Simulation summary

crystal; system; method; remark; average bond length for the stretching mode [angstrom]
α-cristobalite SiO2(101) with 4.9 single silanols per nm²; "band of the Si-O stretch of OH bonded to Si (mixed with the motion of the slab's own bonds; 5 modes per cell) at the reacting site after the step O-SiMe3* + Al2Me6 → O-Al2Me5* + SiMe4 (earlier: SiMe3(NMe2) binds at O-H and loses NMe2 as HNMe2), 1.6 nm² cell"; rev-vdW-DF2; the product may have lower forms; 1.635